Simulation summary

[optB88-vdW] SnPtSe4 [C2/m], sheet, 2 layers: ionization potential = 5.58 eV
[LDA] CuHfSc₂ [P4/mmm], (110) slab, 4.4 Å thick film (remark: doubtful: it includes the strain energy of another functional's geometry): surface energy = 1.51 J/m²
[HSE06] Al₂Ga₃Y [P3̄m1], neutral gallium-site vacancy (VGa) (10-fold site), 36 atoms/cell (remark: doubtful): density of states within about 0.4 eV of the Fermi level = 0.331 states/eV per atom
[PBEsol+D3(BJ)] Pb₂CGe [R3m], (112̄0) slab, 6.1 Å thick film: density of states within about 0.2 eV of the Fermi level = 0.341 states/eV per atom
[optB88-vdW] K2CuBr3 [Pnma], neutral K vacancy (7-fold site), 48-atom cell, from the pure elements (remark: doubtful: it includes the strain energy of another functional's geometry): defect formation energy = 3.96 eV
[PBEsol] ordered La₂YSb₁.₅P₀.₅ [Amm2]: energy of formation = -1.11 eV per atom
[HSE06] CuZrGe [P4/nmm]: density of states within about 0.2 eV of the Fermi level = 0.320 states/eV per atom
[HSE06] CuNi₄Zr [F4̄3m], neutral zirconium-on-copper antisite defect (ZrCu), 24 atoms/cell: density of states within about 0.4 eV of the Fermi level = 0.421 states/eV per atom
[r2SCAN+rVV10] CoMo₆Ti [C2/m], neutral molybdenum-site vacancy (VMo) (next to 2 Co, 10 Mo and 2 Ti), 24-atom supercell, referenced to the pure elements (remark: doubtful: it includes the strain energy of another functional's geometry): defect formation energy = 3.18 eV
[r2SCAN] ordered W₀.₈Mo₀.₂S₁.₄Se₀.₆ [Cm], neutral molybdenum-on-tungsten antisite defect (MoW) (site 2 of 4), 30-atom supercell, referenced to the pure elements (remark: doubtful: it includes the strain energy of another functional's geometry): defect formation energy = -0.34 eV
[HSE12s] Ba5P4 [Cmce], (001) surface, 16.7 Å film: electron affinity = 1.17 eV
[r2SCAN] ordered ScSe₀.₈S₀.₂ [I4/m], chlorine replacing selenium (ClSe), on 1 of 12 sublattice sites: substitution energy = 1.04 eV